DFT results

With PET-OMat-S (machine-learned potential), we obtain for rhombohedral Ta2Si5C7 (R3m) an E_f of -0.1 eV atom⁻¹.
Calculations on marcasite iron disulfide (Pnnm) ([010] axis strained uniaxially by +1.2%) with optB88-vdW yield a computed smallest valence-to-conduction band gap at the same k-point of 1.197 eV.